Computed values

the PbMn$_2$Cl$_6$ (11$\bar{2}$0) surface [No. 162] (thickness t = 9.7 Å) was studied in SOGGA, where its CBM depth below vacuum equals 4.18 eV.
Within sX-LDA, the (110) surface of Fr3FeF6 [Fm-3m] (6.8 Å film) is found to have a CBM depth below vacuum of 1.69 eV.
Within HSE06, the Mg$_2$CdZnSe$_4$ (100) surface [No. 121] (thickness t = 14.8 Å) is found to have a CBM depth below vacuum of 5.15 eV.
the PdTl$_2$F$_6$ (10$\bar{1}$1) surface [No. 164] (thickness t = 10.4 Å) was studied in HSE06, where its CBM depth below vacuum equals 4.82 eV.
the LiC$_2$HO$_2$ (010) surface [No. 2] (thickness t = 14.1 Å) was studied in r2SCAN, where its CBM depth below vacuum equals 3.20 eV.
Within LDA, the Li$_2$SnO$_3$ (100) surface [No. 36] (thickness t = 15.1 Å) is found to have a CBM depth below vacuum of 4.35 eV.
the Li$_3$NbO$_4$ (010) surface [No. 31] (thickness t = 11.2 Å) was studied in PBEsol, where its CBM depth below vacuum equals 1.24 eV.
Within BLYP+D3, the RbTlS (11$\bar{2}$0) surface [No. 156] (thickness t = 4.3 Å) is found to have a CBM depth below vacuum of 1.20 eV.